Computed values

- I-4 Zr3Te(110) on P-3m1 MgO2H2(0001): r2SCAN+rVV10 minimum atom–atom distance between film and substrate 1.99 Å, interface dipole Δ 2.63 eV